Relaxed structures from a DFT study of Zr(NEtMe)4 adsorbed on hydroxylated β-Ga2O3(010), with 5.8 terminal OH and 5.8 bridging OH per nm²

They can include metastable forms and reference structures, such as a clean host or a free molecule. Learned potentials proposed many of the starting structures, and made any amorphous part.

A slab (C12Ga72H80N4O132Zr), relaxed in r2SCAN+rVV10 with the first 96 atoms held:
301
Lattice="14.7104 0 0 -4.4115 14.0154 0 0 0 36" pbc="T T F"
H 5.008 3.412 5
H 8.441 8.084 5
H -2.836 12.756 5
H 7.893 0.431 5.139
H 9.498 3.09 5.079
H 11.326 5.103 5.139
H -1.779 7.761 5.079
H 0.048 9.774 5.139
H 1.654 12.433 5.079
H 12.635 1.206 5.336
H 1.358 5.877 5.336
H 4.791 10.549 5.336
O 10.323 3.502 5.364
O -0.954 8.173 5.364
O 2.478 12.845 5.364
O 8.291 1.228 5.535
O 11.724 5.899 5.535
O 0.447 10.571 5.535
O 13.489 1.048 5.75
O 2.212 5.719 5.75
O 5.645 10.391 5.75
O 5.102 3.71 5.909
O 8.535 8.382 5.909
O -2.743 13.053 5.909
H 9.914 0.889 6.333
H -1.364 5.561 6.333
H 2.069 10.233 6.333
H 1.033 0.65 6.401
H 2.525 4.18 6.381
H 4.466 5.321 6.401
H 5.958 8.852 6.381
H 7.899 9.993 6.401
H 9.391 13.524 6.381
H 6.854 3.917 6.567
H 10.287 8.589 6.567
H -0.99 13.261 6.567
Ga 7.335 1.66 7.008
Ga 10.814 2.934 6.998
Ga 10.768 6.331 7.008
Ga -0.463 7.606 6.998
Ga -0.509 11.003 7.008
Ga 2.97 12.278 6.998
O 10.57 1.066 7.053
O 0.916 1.293 7.136
O 2.615 3.455 7.065
O -0.707 5.738 7.053
O 4.349 5.965 7.136
O 6.048 8.127 7.065
O 2.726 10.41 7.053
O 7.782 10.637 7.136
O 9.481 12.798 7.065
O 5.57 1.182 7.155
Ga 13.85 2.091 7.242
O 7.525 3.516 7.152
O 12.559 3.455 7.205
O 9.003 5.854 7.155
Ga 2.572 6.763 7.242
O 1.282 8.126 7.205
O 10.958 8.188 7.152
O -2.274 10.526 7.155
Ga 6.005 11.435 7.242
O 4.715 12.798 7.205
O -0.319 12.86 7.152
Ga 4.351 2.613 7.259
Ga 7.784 7.285 7.259
Ga -3.493 11.957 7.259
Ga 8.394 4.597 8.533
Ga -2.884 9.269 8.533
Ga 0.549 13.941 8.533
Ga 9.758 0.061 8.556
Ga 1.77 0.637 8.643
O 8.154 1.129 8.585
O 3.483 1.302 8.596
O -0.02 3.383 8.602
O 9.978 3.512 8.553
Ga 1.696 4.046 8.585
Ga 13.19 4.732 8.556
Ga 5.202 5.309 8.643
O 11.587 5.801 8.585
O 6.916 5.973 8.596
O 3.413 8.055 8.602
O -1.3 8.184 8.553
Ga 5.129 8.718 8.585
Ga 1.913 9.404 8.556
Ga 8.636 9.98 8.643
O 0.309 10.472 8.585
O 10.349 10.645 8.596
O 6.846 12.727 8.602
O 2.133 12.855 8.553
Ga 8.562 13.39 8.585
O 13.198 1.173 8.746
O 1.921 5.845 8.746
O 5.354 10.517 8.746
O 4.974 3.508 8.767
O 8.407 8.18 8.767
O -2.871 12.852 8.767
O 10.556 1.049 10.035
O 7.617 3.649 10.048
O -0.731 5.715 10.038
O 2.706 10.388 10.039
O -0.227 12.985 10.047
O 5.625 1.15 10.133
Ga 7.354 1.841 10.066
Ga 10.794 2.864 10.07
O 12.535 3.527 10.139
O 9.062 5.824 10.131
Ga 10.798 6.515 10.083
Ga -0.49 7.532 10.067
O 1.253 8.2 10.137
O 11.055 8.323 10.082
O -2.226 10.489 10.135
Ga -0.501 11.173 10.07
Ga 2.953 12.203 10.063
O 9.378 12.81 10.147
O 4.694 12.876 10.131
O 0.946 1.198 10.187
Ga 14.005 2.176 10.209
Ga 4.152 2.492 10.217
O 2.509 3.48 10.154
O 4.372 5.872 10.186
Ga 2.72 6.852 10.21
Ga 7.587 7.165 10.215
O 5.938 8.15 10.156
O 7.799 10.541 10.182
Ga 6.154 11.526 10.201
Ga -3.68 11.824 10.218
Ga 9.816 0.152 11.558
O 8.17 1.146 11.563
O 0.001 3.451 11.64
O 10.007 3.549 11.591
Ga 8.371 4.559 11.556
Ga -1.477 4.81 11.56
O 11.593 5.829 11.6
O 3.42 8.137 11.647
O -1.276 8.211 11.583
Ga 1.947 9.49 11.561
O 0.314 10.497 11.579
O 6.87 12.812 11.639
O 2.172 12.891 11.584
Ga 0.52 13.883 11.558
Ga 1.719 0.523 11.727
O 3.456 1.215 11.654
O 13.281 1.262 11.739
O 4.889 3.393 11.741
Ga 1.736 4.134 11.704
Ga 5.151 5.205 11.724
O 1.986 5.95 11.741
O 6.887 5.892 11.655
O 8.32 8.065 11.738
Ga 5.162 8.81 11.701
Ga 11.783 9.203 11.655
Ga 8.574 9.876 11.721
O 5.409 10.628 11.728
O 10.303 10.557 11.663
O -2.964 12.732 11.742
Ga 8.623 13.462 11.701
O 10.606 1.172 13.02
O 7.562 3.519 12.993
O -0.646 5.799 13.001
O 2.752 10.49 13.021
O -0.258 12.882 13.016
Ga 7.346 1.714 13.084
Ga 10.821 2.98 13.136
Ga 10.783 6.443 13.133
Ga -0.478 7.614 13.112
O 11.033 8.234 13.144
Ga -0.557 11.088 13.085
Ga 2.999 12.29 13.108
O 4.701 12.999 13.138
O 5.635 1.049 13.183
Ga -0.665 2.262 13.219
Ga 4.122 2.405 13.246
O 2.54 3.495 13.248
O 12.545 3.616 13.151
O 9.067 5.723 13.184
O 4.349 5.886 13.236
Ga 2.742 6.951 13.228
O 1.238 8.304 13.171
O -2.234 10.388 13.168
O 7.768 10.559 13.233
Ga 6.186 11.645 13.198
Ga 10.984 11.699 13.242
O 0.943 1.196 13.256
Ga 7.559 7.096 13.251
O 5.954 8.178 13.257
O 9.393 12.813 13.253
Ga 9.946 0.272 14.525
Ga 8.193 4.411 14.494
Ga -1.319 4.91 14.509
Ga 2.054 9.597 14.519
Ga 0.395 13.764 14.52
O 3.529 1.148 14.612
O 8.184 1.078 14.615
O -0.048 3.528 14.586
O 11.63 5.677 14.614
O 6.935 5.814 14.587
O 3.356 8.225 14.591
O 0.301 10.456 14.61
O -2.787 12.79 14.588
O 6.803 12.895 14.602
O 13.208 1.261 14.738
O 4.975 3.49 14.662
O 9.922 3.555 14.68
O -1.363 8.092 14.653
O 8.398 8.143 14.653
O 10.358 10.486 14.655
O 5.304 10.65 14.686
O 2.156 12.893 14.651
Ga 1.789 0.628 14.81
Ga 1.698 4.042 14.8
Ga 5.182 5.343 14.792
O 1.945 5.918 14.757
Ga 5.092 8.77 14.78
Ga 8.608 9.988 14.772
Ga 8.559 13.406 14.79
Ga 11.655 9.066 14.867
H 9.233 7.793 15.098
H 5.658 3.084 15.227
H 8.062 1.746 15.33
H 11.44 6.318 15.34
H -1.181 7.368 15.321
H 0.244 11.148 15.312
H 2.219 12.17 15.33
H 13.875 1.437 15.443
H 10.011 2.818 15.353
H 5.885 10.89 15.432
H -2.774 12.323 15.434
H 2.604 6.106 15.466
O 7.447 3.323 15.863
O 10.6 7.769 15.882
O 10.325 1.312 16.026
O -0.87 5.92 16.016
O -0.148 12.797 16.016
O 2.406 10.582 16.056
H 0.064 5.846 16.238
O 0.806 1.006 16.286
H 11.229 1.211 16.34
O 4.279 5.817 16.287
O 7.713 10.367 16.321
O 2.171 3.448 16.433
H 8.791 6.114 16.426
O 9.088 12.849 16.426
O 5.624 8.337 16.455
H -0.36 9.34 16.489
H 3.24 10.362 16.481
H 4.638 6.643 16.65
H 1.189 1.807 16.687
H 3.05 3.75 16.686
H 6.312 8.968 16.715
H 8.028 11.222 16.662
H -1.789 11.643 16.73
H 7.659 3.544 16.773
N -2.441 9.62 16.816
H -3.572 11.382 16.803
H 0.433 12.902 16.776
H 9.805 13.412 16.751
H 10.737 5.223 17.182
H 7.174 6.144 17.15
H 8.212 8.255 17.171
C -1.111 9.113 17.249
C -2.598 11.035 17.156
H -1.161 8.014 17.285
C 8.242 6.251 17.356
H 12.36 4.707 17.58
N 8.545 7.594 17.878
Zr 10.881 8.117 17.854
C 11.43 5.094 18.02
H 8.571 5.502 18.074
H 9.38 10.839 18.177
H -2.575 11.2 18.235
H 10.589 3.15 18.445
N 11.69 6.4 18.621
C -0.606 9.621 18.594
H -0.34 10.678 18.552
H 6.685 7.764 18.854
H 0.293 9.065 18.866
C 10.852 4.063 18.985
H -1 5.967 19.041
C 7.748 7.862 19.104
C 9.71 10.721 19.21
H 7.934 8.897 19.381
H -1.341 9.495 19.391
N 10.453 9.488 19.373
H 9.956 4.444 19.482
C -1.896 6.37 19.536
H 10.296 11.616 19.457
H 11.57 3.791 19.761
H -1.651 7.375 19.889
H 8.814 10.743 19.851
H 7.735 5.921 20.087
C 8.107 6.933 20.247
H 12.614 5.758 20.425
H 9.189 6.882 20.387
H 11.231 8.232 20.845
C 10.711 9.194 20.776
H -2.249 10.471 21.018
H 7.66 7.301 21.172
H 9.754 9.059 21.309
C -3.192 10.256 21.523
H 10.964 11.191 21.608
H -2.968 9.912 22.534

A slab (C12Ga72H80N4O132Zr), relaxed in r2SCAN+rVV10 with the first 96 atoms held:
301
Lattice="14.7104 0 0 -4.4115 14.0154 0 0 0 36" pbc="T T F"
H 5.008 3.412 5
H 8.441 8.084 5
H -2.836 12.756 5
H 7.893 0.431 5.139
H 9.498 3.09 5.079
H 11.326 5.103 5.139
H -1.779 7.761 5.079
H 0.048 9.774 5.139
H 1.654 12.433 5.079
H 12.635 1.206 5.336
H 1.358 5.877 5.336
H 4.791 10.549 5.336
O 10.323 3.502 5.364
O -0.954 8.173 5.364
O 2.478 12.845 5.364
O 8.291 1.228 5.535
O 11.724 5.899 5.535
O 0.447 10.571 5.535
O 13.489 1.048 5.75
O 2.212 5.719 5.75
O 5.645 10.391 5.75
O 5.102 3.71 5.909
O 8.535 8.382 5.909
O -2.743 13.053 5.909
H 9.914 0.889 6.333
H -1.364 5.561 6.333
H 2.069 10.233 6.333
H 1.033 0.65 6.401
H 2.525 4.18 6.381
H 4.466 5.321 6.401
H 5.958 8.852 6.381
H 7.899 9.993 6.401
H 9.391 13.524 6.381
H 6.854 3.917 6.567
H 10.287 8.589 6.567
H -0.99 13.261 6.567
Ga 7.335 1.66 7.008
Ga 10.814 2.934 6.998
Ga 10.768 6.331 7.008
Ga -0.463 7.606 6.998
Ga -0.509 11.003 7.008
Ga 2.97 12.278 6.998
O 10.57 1.066 7.053
O 0.916 1.293 7.136
O 2.615 3.455 7.065
O -0.707 5.738 7.053
O 4.349 5.965 7.136
O 6.048 8.127 7.065
O 2.726 10.41 7.053
O 7.782 10.637 7.136
O 9.481 12.798 7.065
O 5.57 1.182 7.155
Ga 13.85 2.091 7.242
O 7.525 3.516 7.152
O 12.559 3.455 7.205
O 9.003 5.854 7.155
Ga 2.572 6.763 7.242
O 1.282 8.126 7.205
O 10.958 8.188 7.152
O -2.274 10.526 7.155
Ga 6.005 11.435 7.242
O 4.715 12.798 7.205
O -0.319 12.86 7.152
Ga 4.351 2.613 7.259
Ga 7.784 7.285 7.259
Ga -3.493 11.957 7.259
Ga 8.394 4.597 8.533
Ga -2.884 9.269 8.533
Ga 0.549 13.941 8.533
Ga 9.758 0.061 8.556
Ga 1.77 0.637 8.643
O 8.154 1.129 8.585
O 3.483 1.302 8.596
O -0.02 3.383 8.602
O 9.978 3.512 8.553
Ga 1.696 4.046 8.585
Ga 13.19 4.732 8.556
Ga 5.202 5.309 8.643
O 11.587 5.801 8.585
O 6.916 5.973 8.596
O 3.413 8.055 8.602
O -1.3 8.184 8.553
Ga 5.129 8.718 8.585
Ga 1.913 9.404 8.556
Ga 8.636 9.98 8.643
O 0.309 10.472 8.585
O 10.349 10.645 8.596
O 6.846 12.727 8.602
O 2.133 12.855 8.553
Ga 8.562 13.39 8.585
O 13.198 1.173 8.746
O 1.921 5.845 8.746
O 5.354 10.517 8.746
O 4.974 3.508 8.767
O 8.407 8.18 8.767
O -2.871 12.852 8.767
O 10.553 1.044 10.038
O 7.606 3.64 10.042
O -0.725 5.716 10.048
O 2.713 10.39 10.035
O -0.236 12.985 10.043
O 5.614 1.153 10.138
Ga 7.351 1.831 10.069
Ga 10.803 2.861 10.067
O 12.54 3.525 10.138
O 9.056 5.817 10.124
Ga 10.793 6.507 10.077
Ga -0.49 7.534 10.08
O 5.943 8.147 10.148
O 1.258 8.201 10.134
O 11.045 8.317 10.053
O -2.227 10.494 10.126
Ga -0.497 11.172 10.07
Ga 2.948 12.205 10.07
O 4.696 12.867 10.146
O 0.937 1.211 10.183
Ga 13.993 2.181 10.218
Ga 4.145 2.493 10.217
O 2.504 3.481 10.158
O 4.37 5.873 10.181
Ga 2.717 6.851 10.204
Ga 7.588 7.161 10.204
O 7.804 10.537 10.187
Ga 6.162 11.523 10.209
Ga -3.687 11.835 10.222
O 9.371 12.813 10.153
Ga 8.362 4.541 11.547
Ga 9.821 0.143 11.562
O 8.161 1.128 11.569
O 9.989 3.525 11.583
Ga -1.461 4.836 11.592
O 11.593 5.802 11.571
O 6.876 5.885 11.642
O 3.436 8.138 11.64
O -1.272 8.217 11.591
Ga 11.79 9.203 11.584
Ga 1.962 9.484 11.556
O 0.331 10.491 11.571
O 2.151 12.9 11.582
Ga 0.492 13.884 11.558
Ga 1.685 0.547 11.737
O 3.431 1.218 11.666
O 4.857 3.397 11.747
O -0.003 3.474 11.663
Ga 1.738 4.139 11.711
Ga 5.139 5.205 11.719
O 1.997 5.952 11.739
O 8.323 8.06 11.729
Ga 5.176 8.805 11.694
Ga 8.582 9.873 11.727
O 10.309 10.556 11.66
O -2.991 12.757 11.745
O 6.881 12.804 11.66
Ga 8.636 13.461 11.721
O 13.288 1.262 11.756
O 5.454 10.616 11.752
O 10.593 1.159 13.024
O 7.526 3.509 12.984
O 10.958 8.171 13.023
O 2.789 10.517 12.991
O -0.297 12.851 13.004
Ga 7.315 1.706 13.078
Ga 10.814 2.967 13.125
O 12.525 3.616 13.133
O 9.039 5.68 13.139
O -0.672 5.862 13.07
Ga 10.782 6.346 13.129
O -2.236 10.425 13.103
Ga -0.516 11.036 13.094
Ga 2.97 12.323 13.118
O 5.598 1.047 13.17
O 4.359 5.89 13.239
Ga 2.756 6.971 13.214
Ga 7.566 7.065 13.203
Ga -0.489 7.691 13.193
O 5.968 8.151 13.231
O 1.279 8.327 13.165
Ga 6.222 11.617 13.23
O 4.695 12.97 13.168
O 0.912 1.232 13.27
Ga -0.7 2.309 13.25
Ga 4.097 2.414 13.255
O 2.507 3.5 13.279
O 7.826 10.525 13.277
Ga 11.006 11.712 13.261
O 9.415 12.803 13.28
Ga 9.926 0.238 14.514
Ga 8.181 4.395 14.478
Ga 2.127 9.63 14.499
Ga 0.337 13.75 14.499
O 3.51 1.149 14.64
O 8.16 1.065 14.601
O -0.132 3.625 14.629
Ga -1.438 5.019 14.563
O 11.566 5.731 14.634
O 6.952 5.821 14.611
O 3.407 8.246 14.604
Ga 11.706 8.961 14.551
O 0.383 10.471 14.629
O 6.818 12.894 14.59
O 4.969 3.485 14.664
O 9.898 3.522 14.674
O 1.967 5.951 14.72
O 8.424 8.061 14.691
O -1.289 8.349 14.655
O 10.453 10.377 14.673
O -2.866 12.812 14.672
O 2.077 12.926 14.652
Ga 1.748 0.656 14.816
O 13.211 1.262 14.766
Ga 1.627 4.1 14.798
Ga 5.19 5.335 14.789
Ga 5.159 8.741 14.781
Ga 8.688 9.921 14.816
O 5.394 10.614 14.772
Ga 8.566 13.402 14.811
H 5.691 3.086 15.187
H -2.18 12.404 15.231
H 8.036 1.693 15.345
H 9.955 2.775 15.335
H 0.27 11.158 15.329
H 2.191 12.189 15.328
H 2.613 6.13 15.44
H 7.871 7.786 15.444
H 6.095 10.781 15.449
H 13.875 1.439 15.475
H 11.392 6.93 15.506
O 7.433 3.322 15.858
O -0.376 12.667 15.887
O 10.27 1.247 16.036
O 2.597 10.722 15.958
H 0.775 7.311 16.077
O 11.29 7.778 16.078
H 3.553 10.741 16.085
O 0.81 1.107 16.296
O -1.092 5.72 16.339
O 4.309 5.816 16.296
O 5.931 8.143 16.317
H -0.763 8.738 16.315
O 7.713 10.394 16.28
H 11.159 1.113 16.38
H 11.875 3.606 16.441
H 10.689 5.361 16.4
O 9.052 12.812 16.445
O 2.089 3.58 16.468
H 8.41 6.149 16.621
H 8.11 11.207 16.648
H 1.199 1.926 16.656
H 7.401 3.71 16.737
H 2.968 3.892 16.713
H 4.744 6.603 16.666
H 6.427 8.866 16.731
H 9.898 13.186 16.717
H -0.399 5.195 16.758
H 1.609 8.714 16.782
H -0.279 13 16.783
C 0.903 7.899 16.982
H -3.14 10.02 17.08
N -0.422 8.513 17.274
C 11.58 3.901 17.447
N 10.917 5.229 17.39
C 8.726 6.367 17.644
H 9.208 7.346 17.645
H 0.479 10.415 17.553
H 2.458 6.652 17.745
H 9.938 9.797 17.669
H 10.891 3.141 17.821
Zr 12.417 7.115 17.787
C -0.25 9.761 18.043
C 10.985 9.861 17.988
H 12.472 3.925 18.068
H 9.161 4.31 18.122
C 1.491 7.032 18.077
H -1.202 10.275 18.145
C 9.656 5.29 18.166
H 0.862 6.168 18.301
H 7.823 6.42 18.254
H 11.087 10.768 18.6
N 11.428 8.684 18.727
H 1.654 7.587 19.004
H 0.123 9.536 19.044
H 9.898 5.475 19.215
N 12.69 6.07 19.562
H -0.656 7.685 19.573
H 9.03 9.586 19.839
H 11.595 4.325 19.864
H 9.119 7.835 20.045
C 11.052 8.811 20.13
C -0.987 6.857 20.215
C 12.233 5 20.431
H -0.093 6.259 20.436
C 9.544 8.786 20.374
H 11.459 9.753 20.534
H 11.504 7.997 20.691
H 13.099 4.402 20.755
H -1.324 7.33 21.146
H 10.558 6.002 21.391
H 9.332 8.905 21.439
C 11.459 5.452 21.67
H 11.157 4.579 22.253
H 12.055 6.09 22.323

The free adsorbate (C12H32N4Zr), relaxed in r2SCAN+rVV10:
49
C12H32N4Zr
Zr 0.247 0.116 -0.222
C -0.249 4.245 0.525
C -1.067 2.962 0.398
N -0.523 2.005 -0.545
C -0.666 2.407 -1.93
H 0.774 4.015 0.83
H -0.206 4.788 -0.42
H -0.69 4.913 1.269
H -2.101 3.22 0.115
H -1.131 2.481 1.38
H -0.355 1.593 -2.598
H -1.712 2.645 -2.179
H -0.057 3.283 -2.194
C -1.961 -1.414 3.092
C -0.663 -1.656 2.325
N -0.112 -0.466 1.714
C 0.489 0.461 2.651
H -2.721 -1.001 2.426
H -1.815 -0.713 3.915
H -2.341 -2.347 3.514
H 0.08 -2.106 3.005
H -0.844 -2.39 1.534
H -0.238 0.945 3.317
H 1.001 1.274 2.113
H 1.249 -0.027 3.282
C -2.882 -2.328 -1.087
C -2.11 -1.083 -1.518
N -0.662 -1.227 -1.487
C -0.144 -2.146 -2.473
H -2.596 -2.626 -0.077
H -2.687 -3.167 -1.756
H -3.957 -2.137 -1.099
H -2.44 -0.784 -2.527
H -2.39 -0.252 -0.852
H 0.946 -2.096 -2.49
H -0.507 -1.901 -3.484
H -0.424 -3.189 -2.274
C 2.67 -2.05 0.488
C 3.251 -0.913 -0.335
N 2.263 0.079 -0.707
C 2.858 1.129 -1.51
H 3.431 -2.804 0.691
H 1.849 -2.542 -0.044
H 2.281 -1.69 1.442
H 3.715 -1.325 -1.248
H 4.075 -0.44 0.227
H 3.305 0.729 -2.433
H 3.656 1.658 -0.966
H 2.111 1.874 -1.795

A slab (Ga72H48O132), relaxed in r2SCAN+rVV10 with the first 96 atoms held:
252
Lattice="14.7104 0 0 -4.4115 14.0154 0 0 0 29" pbc="T T F"
H 5.008 3.412 5
H 8.441 8.084 5
H -2.836 12.756 5
H 7.893 0.431 5.139
H 9.498 3.09 5.079
H 11.326 5.103 5.139
H -1.779 7.761 5.079
H 0.048 9.774 5.139
H 1.654 12.433 5.079
H 12.635 1.206 5.336
H 1.358 5.877 5.336
H 4.791 10.549 5.336
O 10.323 3.502 5.364
O -0.954 8.173 5.364
O 2.478 12.845 5.364
O 8.291 1.228 5.535
O 11.724 5.899 5.535
O 0.447 10.571 5.535
O 13.489 1.048 5.75
O 2.212 5.719 5.75
O 5.645 10.391 5.75
O 5.102 3.71 5.909
O 8.535 8.382 5.909
O -2.743 13.053 5.909
H 9.914 0.889 6.333
H -1.364 5.561 6.333
H 2.069 10.233 6.333
H 1.033 0.65 6.401
H 2.525 4.18 6.381
H 4.466 5.321 6.401
H 5.958 8.852 6.381
H 7.899 9.993 6.401
H 9.391 13.524 6.381
H 6.854 3.917 6.567
H 10.287 8.589 6.567
H -0.99 13.261 6.567
Ga 7.335 1.66 7.008
Ga 10.814 2.934 6.998
Ga 10.768 6.331 7.008
Ga -0.463 7.606 6.998
Ga -0.509 11.003 7.008
Ga 2.97 12.278 6.998
O 10.57 1.066 7.053
O 0.916 1.293 7.136
O 2.615 3.455 7.065
O -0.707 5.738 7.053
O 4.349 5.965 7.136
O 6.048 8.127 7.065
O 2.726 10.41 7.053
O 7.782 10.637 7.136
O 9.481 12.798 7.065
O 5.57 1.182 7.155
Ga 13.85 2.091 7.242
O 7.525 3.516 7.152
O 12.559 3.455 7.205
O 9.003 5.854 7.155
Ga 2.572 6.763 7.242
O 1.282 8.126 7.205
O 10.958 8.188 7.152
O -2.274 10.526 7.155
Ga 6.005 11.435 7.242
O 4.715 12.798 7.205
O -0.319 12.86 7.152
Ga 4.351 2.613 7.259
Ga 7.784 7.285 7.259
Ga -3.493 11.957 7.259
Ga 8.394 4.597 8.533
Ga -2.884 9.269 8.533
Ga 0.549 13.941 8.533
Ga 9.758 0.061 8.556
Ga 1.77 0.637 8.643
O 8.154 1.129 8.585
O 3.483 1.302 8.596
O -0.02 3.383 8.602
O 9.978 3.512 8.553
Ga 1.696 4.046 8.585
Ga 13.19 4.732 8.556
Ga 5.202 5.309 8.643
O 11.587 5.801 8.585
O 6.916 5.973 8.596
O 3.413 8.055 8.602
O -1.3 8.184 8.553
Ga 5.129 8.718 8.585
Ga 1.913 9.404 8.556
Ga 8.636 9.98 8.643
O 0.309 10.472 8.585
O 10.349 10.645 8.596
O 6.846 12.727 8.602
O 2.133 12.855 8.553
Ga 8.562 13.39 8.585
O 13.198 1.173 8.746
O 1.921 5.845 8.746
O 5.354 10.517 8.746
O 4.974 3.508 8.767
O 8.407 8.18 8.767
O -2.871 12.852 8.767
O 10.552 1.043 10.038
O 7.612 3.644 10.046
O -0.733 5.719 10.041
O 2.707 10.39 10.038
O -0.231 12.988 10.046
O 5.62 1.15 10.131
Ga 7.351 1.835 10.067
Ga 10.796 2.858 10.069
O 12.535 3.528 10.139
O 9.054 5.821 10.128
Ga 10.79 6.505 10.074
Ga -0.485 7.534 10.07
O 1.258 8.199 10.135
O 11.05 8.315 10.051
O -2.223 10.493 10.132
Ga -0.493 11.179 10.067
Ga 2.948 12.206 10.072
O 4.692 12.871 10.138
O 0.939 1.198 10.187
Ga 14.001 2.18 10.214
Ga 4.149 2.493 10.219
O 2.504 3.478 10.157
O 4.372 5.87 10.186
Ga 2.721 6.85 10.211
Ga 7.587 7.165 10.212
O 5.941 8.149 10.152
O 7.806 10.541 10.187
Ga 6.158 11.524 10.209
Ga -3.692 11.836 10.219
O 9.372 12.821 10.156
Ga 9.809 0.142 11.564
O 8.161 1.138 11.567
O 10.001 3.536 11.586
Ga 8.362 4.542 11.558
Ga -1.476 4.819 11.569
O 11.585 5.813 11.584
O 3.432 8.137 11.642
O -1.271 8.218 11.589
Ga 11.791 9.215 11.571
Ga 1.965 9.488 11.563
O 0.319 10.484 11.568
O 6.869 12.807 11.649
O 2.157 12.891 11.591
Ga 0.51 13.889 11.561
Ga 1.71 0.532 11.732
O 3.446 1.216 11.659
O 13.271 1.279 11.749
O 4.878 3.392 11.742
O -0.005 3.467 11.65
Ga 1.74 4.131 11.713
Ga 5.14 5.202 11.729
O 1.998 5.948 11.746
O 6.877 5.887 11.653
O 8.321 8.064 11.738
Ga 5.172 8.808 11.701
Ga 8.581 9.879 11.731
O 5.434 10.621 11.743
O 10.316 10.559 11.655
O -2.964 12.736 11.743
Ga 8.613 13.478 11.712
O 10.596 1.163 13.018
O 7.546 3.512 12.999
O -0.685 5.833 13.022
O 10.99 8.194 13.016
O 2.758 10.509 13.016
O -0.293 12.857 13
Ga 7.325 1.708 13.085
Ga 10.814 2.966 13.133
O 9.041 5.691 13.146
Ga 10.743 6.395 13.105
Ga -0.448 7.635 13.126
Ga -0.518 11.052 13.086
Ga 2.973 12.313 13.135
O 5.613 1.037 13.168
Ga -0.676 2.286 13.239
O 12.525 3.642 13.17
Ga 2.766 6.957 13.23
Ga 7.542 7.073 13.222
O 5.956 8.16 13.245
O 1.266 8.312 13.153
O -2.227 10.379 13.173
Ga 6.202 11.624 13.228
O 4.689 12.981 13.158
O 0.933 1.218 13.253
Ga 4.122 2.414 13.259
O 2.534 3.5 13.265
O 4.37 5.884 13.255
O 7.805 10.539 13.264
Ga 10.99 11.747 13.258
O 9.402 12.836 13.26
Ga 9.937 0.261 14.527
Ga 8.191 4.391 14.507
Ga -1.358 4.945 14.536
Ga 11.63 9.053 14.544
Ga 2.097 9.611 14.526
Ga 0.339 13.735 14.513
O 3.53 1.149 14.635
O 8.167 1.062 14.607
O 5.007 3.493 14.644
O -0.065 3.575 14.588
O 6.975 5.831 14.641
O 11.586 5.765 14.631
O 8.47 8.107 14.618
O 3.384 8.241 14.59
O 0.332 10.412 14.606
O 10.393 10.479 14.621
O -2.846 12.831 14.644
O 6.81 12.906 14.586
O 13.219 1.268 14.746
O 9.922 3.555 14.673
O 1.939 5.957 14.736
O -1.317 8.229 14.662
O 5.364 10.627 14.735
O 2.076 12.9 14.674
Ga 1.764 0.672 14.819
Ga 1.682 4.088 14.807
Ga 5.207 5.346 14.82
Ga 5.132 8.755 14.796
Ga 8.649 9.972 14.824
Ga 8.56 13.412 14.808
H 5.668 3.077 15.227
H -2.179 12.418 15.224
H 8.046 1.718 15.332
H 11.478 6.446 15.345
H -1.226 7.501 15.343
H 0.207 11.065 15.335
H 10.016 2.824 15.354
H 6.021 10.81 15.447
H 2.169 12.169 15.355
H 13.875 1.448 15.464
H 2.583 6.146 15.459
H 8.342 7.665 15.466
O 7.443 3.304 15.865
O -0.403 12.64 15.867
O 10.295 1.311 16.016
O -0.979 5.98 16.03
O 11.017 8.036 15.984
O 2.456 10.659 16.018
O 0.8 1.105 16.282
O 4.253 5.795 16.285
O 7.666 10.387 16.285
H 11.158 1.169 16.416
O 2.181 3.525 16.44
H -0.126 5.806 16.438
O 5.742 8.184 16.391
H 3.323 10.526 16.41
O 9.04 12.813 16.433
H 1.191 1.905 16.679
H 3.006 3.937 16.724
H 4.652 6.58 16.696
H 6.41 8.795 16.736
H 8.063 11.179 16.692
H 9.874 13.2 16.726
H 7.624 3.55 16.776
H 11.501 8.171 16.803
H -0.249 12.901 16.779
